r2SCAN + Kubo-Greenwood on PBEsol geometries run on Al3Sc in Pm-3m, randomly placed interstitial B atoms, 12.0 per 100 lattice sites, atoms at rest, averaged over directions (remark: not checked against measurements) finished: residual resistivity = 85.8 μΩ cm, residual resistivity per defect concentration = 7.1 μΩ cm per % of sites
LDA + Kubo-Greenwood on PBEsol geometries run on copper dialuminide in I4/mcm, tetragonal, rhodium atoms randomly occupying copper lattice sites, concentration 9% on the copper sublattice, 2.9 per 100 sites overall, frozen ions, orientationally averaged finished: residual resistivity = 8.3 μΩ cm, residual resistivity per defect concentration = 2.9 μΩ cm per % of sites
PBEsol + Kubo-Greenwood run on TiSi2 in Fddd, randomly placed Pd atoms on Ti sites, 11.9 per 100 lattice sites, or 36% of the Ti sites, atoms at rest, averaged over directions finished: residual resistivity = 204 μΩ cm, residual resistivity per defect concentration = 17 μΩ cm per % of sites